Computed values

- reaction Ti(N(CH3)2)3(Cp)* → Ti(cyclo[CCHCHCHCH])(N(CH3)2)3* + H* on Si-terminated C49-TiSi2(021) (axes a < c < b): optB88-vdW//rev-vdW-DF2 (remark: this method puts whole depositions too far uphill) reaction energy at infinite separation of the adsorbed species -0.40 eV
- Ru(CH2C(CH)CH2)(C6H6) adsorbed on Ru(0001) precovered with 12.6 O per nm², 1.59 nm² cell: optB88-vdW//rev-vdW-DF2 (remark: the same calculation in rev-vdW-DF2 missed its lab check on clean surfaces) formation energy relative to Ru(s), CH4(g) and H2(g) 11.42 eV, weakening of adsorption relative to the clean surface (positive if weaker) 2.84 eV